First-principles data

Formula & Symmetry & Case & Method & Remark & Result \\
\hline
Lu2In2S & R-3m & on the lattice of Sc2In2S & HISS & - & calculated E_gap 0.0 eV \\
HfTeSe & C2/m, monoclinic & at 6 GPa & rVV10 & - & calculated E_gap 0.0 eV \\
Co2Si (dicobalt silicide) & Fm-3m, cubic & +2% biaxial strain in the (001) plane & PBEsol & without LO-TO splitting & top zone-centre optical mode 421 1/cm \\
GaCuY2 & Fm-3m, cubic & - & WC & - & electronic density of states near the Fermi level (within about 0.2 eV) 0.816 states/eV per atom; average Fermi velocity 2.366 10⁵ m/s \\
ScNiRhSi2 & I-4m2 & - & SevenNet-l3i5 (machine-learned potential) & - & min. optical phonon freq. at Γ (imag. as negative) 130.0 1/cm \\
W4MoTa3 & Cmmm, orthorhombic & - & PET-MAD-S 1.6 (machine-learned potential) & without LO-TO splitting & top zone-centre optical mode 196 1/cm \\
Ga2In2AsSb3 & P-4m2, tetragonal & on the lattice of In2Al2AsSb3 & PET-OMAD-S (machine-learned potential) & - & min. optical phonon freq. at Γ (imag. as negative) 42.62 1/cm \\
Cu2SrBaSb2 & Imm2, orthorhombic & - & r²SCAN+SOC & doubtful: it includes the strain energy of another functional's geometry & enthalpy of formation -0.8 eV/atom \\
Cd2ZnSe3 & Cc, monoclinic & - & LDA & - & mean atomic volume 25 Å3/atom \\
Sc4Al3N7 & R3m & - & PBEsol & - & mean atomic volume 10 Å3/atom \\
InGa3Al2N6 & Cm & - & PET-OMAD-S (machine-learned potential) & - & bulk modulus K 175 GPa \\
PtZrS2Se2 & P3m1, trigonal & - & r²SCAN+D3(BJ) & without LO-TO splitting & top zone-centre optical mode 332 1/cm \\